Simulation summary

ZnBi2F8 (C2/m), (010) surface, 7.3 Å film by r2SCAN meta-GGA → E_surf 0.44 J/m²
tetragonal ZrMo₄ (I4/m), (100) surface plane, 14.3 Å film by r2SCAN+rVV10 → E_vac − EF 4.37 eV